Simulation summary

Crystal & Symmetry & System & Functional & Remark & Result \\
\hline
isolated neutral Cu–W diatomic system & - & lowest state found, a positive value means W is the positive end of the dipole & scalar-relativistic r2SCAN & - & electric dipole moment μ(r = 0.35 Å) -2.05 D; electric dipole moment μ(r = 0.4 Å) 1.15 D; electric dipole moment μ(r = 0.45 Å) 1.69 D; electric dipole moment μ(r = 0.5 Å) 1.25 D; electric dipole moment μ(r = 0.6 Å) 4.39 D; electric dipole moment μ(r = 0.7 Å) 3.20 D \\
the reaction Co(EtCp)2* → Co(cyclo[C(CHCH3)CHCHCHCH])(EtCp)* + H* on Si-terminated CoSi2(111) & - & - & optB88-vdW//rev-vdW-DF2 & this method puts whole depositions too far uphill & ΔEr (each adsorbed species calculated separately) 0.10 eV \\
reaction Ta(N(CH3)2)2(NH3)* → Ta(N(CH3)2)(NH3)* + N(CH3)2* on N-terminated ε-TaN(10-11) & - & - & rev-vdW-DF2 & this method missed its lab check; close to its periodic image, so may depend on the cell's size & activation energy from the adsorbed reactant 0.85 eV \\
titanium disilicide (TiSi2) & Fddd & vacancy-assisted magnesium migration, occupying the Si lattice site, associated with a missing Si atom, lattice constants in the order c > b > a & RPBE on r2SCAN geometries & not checked against measurements; activation energies built on it missed their lab check & barrier to long-range 3D migration 1.03 eV; energy of the highest solute–vacancy exchange transition state above the lowest-energy solute–vacancy pair 0.26 eV \\
gaseous GeCl3(NSi2H6)⁻ & - & doublet, anion of: trichloro(disilylamino)germane & ωB97X-D3(BJ) & - & zero-point energy correction 1.675 eV \\
amorphous In-Ga-Zn oxide (In:Ga:Zn = 1:3:6) & - & O atom (neighbours Ga at 1.79 Å (which has 4 O), Zn at 1.97 Å (4 O), Zn at 1.97 Å (5 O); 2.46 Å from the defect) at interstitial H (charge 0; as H on metal; nearest metals Ga at 1.8 Å, Ga at 2.5 Å, Zn at 2.7 Å, Zn at 3.1 Å and Zn at 3.3 Å) & r2SCAN & a learned potential made the glass; this form is never the stable one in HSE06 & s-orbital spin population in the atom's PAW sphere 0.001 electrons; atomic p spin population (PAW sphere) 0.059 electrons \\
aminated monoclinic HfO2(001) surface with 3.8 NH2 and 3.8 OH groups per nm² (all in bridging sites) & - & (dimethylamino)trimethylsilane adsorbed, 1.06 nm² supercell & ωB97M-V//r2SCAN+rVV10 & not checked against measurements; the slab has a lower form & non-dissociative adsorption energy (negative if bound) -0.77 eV \\
WSi2 & I4/mmm & free-standing 1.26 nm diameter [110] nanowire, 42 atoms per repeat, as W14Si28 & PBEsol on rescaled r2SCAN geometries & functionals differ widely on its moments; its moments gain little, and may vanish with more k-points & density of states at the Fermi level 0.609 states/(eV atom) \\
a-Al2O3 slab with 7.2 surface OH per nm² & - & reaction PhCOOH → C7H5O2* + H* (by O-H scission; PhCOOH = benzoic acid), 1.11 nm² supercell & ωB97M-V//r2SCAN+rVV10 & r2SCAN+rVV10 missed its lab check on barriers; one patch of a glass that a learned potential made; other bonds change too; the slab has a lower form & ETS relative to the separated reactants -1.29 eV \\
AlN(0001) surface terminated by NH2 on three quarters of the top Al and by NH3 on the remaining quarter & - & butylphosphonic acid adsorbed, 1.00 nm² supercell & ωB97M-V//r2SCAN+rVV10 & not checked against measurements; the polar slab has an unscreened field & non-dissociative adsorption energy (negative if bound) -1.01 eV \\
MFM capacitor at 0 V (ferroelectric: Pca21 Hf0.5Zr0.5O2 (001), both electrodes: Si-terminated CoSi2 (001)) & - & 16 cation planes thick, ordered alloy, fluorite-type CoSi2 strained to fit the film, abrupt single-domain model, polarization counted from cubic fluorite, planes counted from the interface that the polarization points away from & r2SCAN+rVV10 & not checked against measurements; the electrode is strained by up to 5.1% & local density of states at the Fermi energy in cation plane 1 0.052 per eV per cation; local density of states at the Fermi energy in cation plane 2 0.0058 per eV per cation; local density of states at the Fermi energy in cation plane 3 0.00022 per eV per cation; local density of states at the Fermi energy in cation plane 4 1.3e-05 per eV per cation; local density of states at the Fermi energy in cation plane 5 8.9e-07 per eV per cation; local density of states at the Fermi energy in cation plane 6 5.8e-08 per eV per cation \\
gaseous GaFI⁻ & - & singlet, anion of: fluoroiodogallium & ωB97X-D3(BJ) & - & r(Ga-F) 1.851 angstrom; r(Ga-I) 2.799 angstrom; F–Ga–I angle 97 ° \\